Computed values

We ran r2SCAN meta-GGA on Ga2Ru3Sc3B (P-62m) and found that its L* is 75, its colour parameter a* is 4, its color parameter b* is 2 and its C* is 5.
When Ta2Nb5Sn (I4/mmm) is calculated with r2SCAN meta-GGA, the L* is 79, the colour parameter a* is 5, the color parameter b* is 5 and the C* is 7.